P-3m1 Ag2F(01-11) on Cmcm CrB(010)
functional: r2SCAN+rVV10
ideal work of separation: 2.64 J/m^2
shortest interatomic distance across the interface: 1.95 Å
work function of Ag2F minus that of CrB: 0.450 eV

Cd4OS3 (Pmn21)
functional: r²SCAN
volume per atom: 23 Å³/atom